Computed values

Calculations on a neutral missing carbon atom (site 1 of 3) in Hf5ZrC6 [P-3m1] (supercell of 36 atoms) with rMS-RPBEl yield a density of states within about 0.4 eV of the Fermi level of 0.146 states/eV per atom.